[DFT-LDA] Si7C (P-43m): DOS within ~0.2 eV of E_F = 0.061 states/eV per atom, G_Hill = 77.28 GPa, VRH Young's modulus = 189.2 GPa, c11 = 192.8 GPa, c12 = 75.20 GPa, c44 = 92.81 GPa